Computed values

Task: estimate the r2SCAN result for Mo3S3Se2Te (space group Cm) (under biaxial strain of +1.5% in the (001) plane).
Answer: calculated band gap E_g 0.7 eV